Computed values

the intermediate in the aqueous cleavage of the Si-O bond of Si(OH)2-O in the ring Si(OH)2O(SiH2O)2 (a cluster model of strained SiO2) by OH⁻ with N(CH3)4⁺ (3 further explicit waters, etchant at 1 mol/L, its parts already together, associative path; at this point: adduct) was studied in B3LYP-D4/C-PCM, where its length of the Si–O bond to the leaving group equals 1.683 angstrom. a parallel bilayer of CdI2 with its upper layer shifted 1/6 of the cell's long diagonal from AbC CaB stacking (labels start at the bottom plane, capital letters mark anions, AbC AbC stacking sits at 1/3) was studied in r2SCAN+rVV10 (remark: not checked against measurements), where its E_rel (reference: AbC AbC stacking) equals 45.96 meV per unit cell and its interlayer spacing d (between the facing atomic planes) equals 3.911 angstrom. the Ir(111)/Pca2_1-Hf₀.₅Zr₀.₅O₂(111)/Ir(111) junction in short circuit (6 cation planes thick, ordered alloy, fcc Ir strained to fit the film, abrupt single-domain model, polarization counted from cubic fluorite, with 1/2 N added for each outermost cation at its top interface, polarized away from the top interface) was studied in HSE06 band edges on the r2SCAN+rVV10 line-up (remark: this method missed its lab check), where its electron Schottky barrier height with polarization pointing away from the interface equals 3.25 eV, its electron Schottky barrier height with polarization pointing toward the interface equals 2.75 eV, its hole injection barrier at the electrode from which the polarization points away equals 2.48 eV and its depth of the valence-band maximum below the electrode Fermi level (P toward the interface) equals 2.98 eV. Within LAK on r2SCAN geometries, an In atom (neighbours O at 2.00, 2.04, 2.10 and 2.14 Å; nearest metal Ga at 3.25 Å; 2.12 Å from the defect) at an O vacancy (charge +2; the missing O was bonded to 3 In and 1 Ga; nearest metals In at 2.1 Å, In at 2.2 Å, In at 2.6 Å, Ga at 2.6 Å and In at 3.6 Å) in amorphous indium gallium oxide with an atomic In:Ga ratio of 3:1 (remark: such values missed their lab check, which had only other elements; a learned potential made the glass) is found to have a ¹¹⁵In quadrupolar coupling constant C_Q of -306 MHz and an asymmetry parameter of the nuclear quadrupole interaction of 0.49. Co_Si at the CSL interface between B20-type CoSi(001) and Ti(0001) (1.15 nm² per antisite atom, 6:15 coincidence of surface unit cells, 0° in-plane rotation, strain in Ti of 3.4% and -0.5%) was studied in r²SCAN (remark: not checked against measurements; an idealized interface, with no sites tried inside the Ti; the partner has distorted; r2SCAN probably overstates its magnetism; a lower structure may exist; the host has moments that may be an artifact; the interface was relaxed in a higher electronic state; the conductor would break within itself first), where its free-surface segregation energy from a substitutional site in bulk CoSi (negative if bound) (antisite atom on the Ti fracture surface) equals 0.42 eV. An O atom (bonded to 3 Zn; 2.81 Å from the defect) at interstitial H (charge -1; as a hydroxyl; nearest metals Ga at 2.5 Å, Zn at 2.6 Å, Zn at 2.7 Å, Zn at 2.8 Å and Ga at 2.8 Å) in amorphous Ga-Zn oxide (Ga:Zn = 1:2) was studied in r²SCAN (remark: not checked against measurements; a learned potential made the glass; metals trap two of the electrons, and in HSE06 such forms are almost never as stable as charge +1; without the cell's charged background, about 0.2 eV higher per unit of positive charge; with the core hole its sign may differ), where its O 1s BE shift (initial state only) vs. mean O BE of the defect-free film equals -0.39 eV and its initial-state ΔBE(O 1s) vs. the same atom without the defect equals 0.10 eV. A surface O atom (bonded to Si, and to Si of the adsorbate; 0.3 Å below the adsorbate-free surface's top heavy atom) beside the adsorbed product of the step O-SiH3* + N2H4 → O-SiH2(NHNH2)* + H2 (earlier: SiH3(NiPr2) binds at O-H and loses NiPr2 as HNiPr2) on α-cristobalite SiO2(101) with 4.9 single silanols per nm² (coverage 0.61 per nm²) was studied in HSE06 ΔSCF on r2SCAN+rVV10 geometries (remark: its lab check passed, but had no case like this; the product may have lower forms), where its BE(O 1s) relative to E_vac of the surface prior to adsorption (single-line experimental calibration) equals 537.78 eV and its O 1s core-level shift with respect to the substrate line equals -0.17 eV. Nb in place of one Si atom 0.4 Å below the Sc-terminated ScSi(010) surface (axes c < a < b) was studied in rev-vdW-DF2, where its Nb height above the topmost atoms of the clean surface equals 0.10 angstrom, its deviation of the niobium atom from the regular lattice position equals 0.49 angstrom, its distance between Nb and the closest Si atom equals 2.66 angstrom, its distance between Nb and the closest Sc atom equals 2.74 angstrom, its Bader charge on Nb equals -0.69 e and its maximum displacement of the host atoms equals 0.18 angstrom. Within r²SCAN, a Zn atom (bonded to 4 O; 3.58 Å from the defect) at an O vacancy holding one H (charge -1; as H on metal; the missing O was bonded to 1 In, 1 Ga and 2 Zn; nearest metals Ga at 2.0 Å, Zn at 2.1 Å, Zn at 2.1 Å, In at 2.5 Å and Ga at 3.3 Å) in amorphous In-Ga-Zn oxide (In:Ga:Zn = 3:1:2) (remark: such values missed their lab check; a learned potential made the glass; it may ionize in a larger cell; metals trap two of the electrons, and in HSE06 such forms are almost never as stable as charge +1) is found to have a C_Q (e²qQ/h) of ⁶⁷Zn of -20.6 MHz and an asymmetry parameter of the nuclear quadrupole interaction of 0.36. Within r2SCAN on PBEsol geometries, Rh randomly substituted for Ir in Ir (Fm3̄m) (defect-to-lattice-site ratio 25.0:100) is found to have a density of states at the Fermi level of 0.88 states/(eV atom). Within rev-vdW-DF2, solid Ir(C10H16)(C5Me5) (C10H16 has SMILES CC1=C(C)C(C)C(C)=C1C) (molecular crystal, space group Pbca, 8 formula units per primitive cell, hypothetical packing copied from the Rh analogue) is found to have a D_calc of 1.678 g/cm³, a smallest lattice constant of 10.510 angstrom, a second-shortest cell length of 14.855 angstrom and a length of the longest crystallographic axis of 23.506 angstrom. Within HSE06 on r2SCAN geometries, an In atom (neighbours O at 2.10, 2.12, 2.15 and 2.21 Å; H at 1.80 Å; nearest metal Zn at 3.03 Å; 1.8 Å from the defect) at an O vacancy with one H 2.4 Å away (charge 0; as H on metal; the missing O was bonded to 2 In, 1 Ga and 1 Zn; the metals nearest to the vacant site are In at 2.0 Å, In at 2.1 Å, Ga at 2.2 Å, Zn at 2.5 Å and Zn at 3.6 Å) in In-Ga-Zn oxide (amorphous, 1:3:2 metal atomic ratio) (remark: a learned potential made the glass; this form is never the stable one in HSE06) is found to have a local s spin magnetization inside the PAW sphere of 0.003 electrons, an α minus β p-electron population in the atom's PAW sphere of 0.006 electrons and an atomic d spin population ρd within the PAW radius of 0.001 electrons.